First-principles data

MgAl2O4 [Fd-3m], spinel, shear system (111)[-1-12], other stress components relaxed by r2SCAN (remark: past the first instability in r2SCAN) -> interatomic distance of the most elongated Al-O neighbor pair at 24.5% applied shear strain 2.204 Å, interatomic distance of the most elongated Al-O neighbor pair at 28% applied shear strain 2.288 Å, interatomic distance of the most elongated Al-O neighbor pair at 31.5% applied shear strain 2.388 Å, interatomic distance of the most elongated Al-O neighbor pair at 35% applied shear strain 2.513 Å